Calculated properties

formula; space group; system; experiment; method; remark; surface energy [J/m²]
(11-20) Zn₂STe surface; R3m; 8.1 Å film; -; SevenNet-l3i5 (machine-learned potential); -; 0.18
(11-20) CdHgSTe surface; P3m1; 6.5 Å film; -; RPBE; doubtful: it includes the strain energy of another functional's geometry; 0.03
MgTaNbO6; P-421m; (101) surface, 8.4 Å film; -; GGA-PBEsol; -; 1.22
(010) PtNiSi₂ surface; Pmc2₁; 11.6 Å film; -; GGA-PBEsol; -; 2.32
(11-20) Na₆SbBi surface; P-6m2; 5.4 Å film; -; GGA-PBEsol; -; 0.30
(10-10) W₂Ta surface; P-3m1; 3.9 Å film; -; GGA-PBE; -; 3.29
GaAl4Sb5; R3m; (11-20) surface, 4.3 Å film; -; MACE-MPA-0+D3(BJ) (machine-learned potential); -; 0.65
(110) TiVGe₄ surface; F222; 6.5 Å film; -; GGA-PBE; -; 1.15
Zn2SiO4; I-42d; (110) surface, 9.9 Å film; -; GGA-PBEsol; -; 1.00
(10-10) AlInO₃ surface; P6₃/mmc; 11.4 Å film; -; MACE-MPA-0 (machine-learned potential); -; 0.91
(110) ZB InP surface; -; 8.3 Å film; surface energy 0.86 J/m² ((110) face, fracture surface energy); WC; doubtful: it includes the strain energy of another functional's geometry; 0.67
(11-20) Al₂PAs surface; P3m1; 7.9 Å film; -; PBE+D2; doubtful: it includes the strain energy of another functional's geometry; 0.86